| crystal | symmetry | functional | cell volume per atom [Å3/atom] |
|---|---|---|---|
| ordered In₀.₅Al₀.₅N | #166 | PET-MAD-S 1.6+D3(BJ) (machine-learned potential) | 10.3 |
| ordered Cs₀.₅Na₀.₅MgAs | #99 | SCAN+rVV10 | 28.6 |
| ordered Ga₀.₇₅Al₀.₂₅P₀.₂₅As₀.₇₅ | #38 | PET-MAD-S 1.6 (machine-learned potential) | 22.2 |
| ordered TiNiGe₀.₅Si₀.₅ | #99 | MACE-MPA-0 (machine-learned potential) | 13.8 |